DFT results

LDA run on bilayer of α-In2Se3-type In2S3 (fourfold side down) on α-In2Se3-type In2S3 (fourfold side up) midway between AcBbA BcCaB and AcBbA CaAbC stacking, bottom-up stacking notation, uppercase anions, clamped-ion calculation with symmetric dual-gate doping and 300 K carriers (remark: not checked against measurements) finished: electronic free energy relative to AcBbA BcCaB stacking with 3×10¹³ electrons per cm² = 20.14 meV per unit cell
LDA run on bilayer of α-In2Se3 (fourfold side down) on α-In2Se3 (fourfold side up) midway between AcBbA BcCaB and AcBbA CaAbC stacking, bottom-up stacking notation, uppercase anions, clamped-ion calculation with symmetric dual-gate doping and 300 K carriers (remark: not checked against measurements) finished: electronic free energy relative to AcBbA BcCaB stacking with 3×10¹³ electrons per cm² = 21.05 meV per unit cell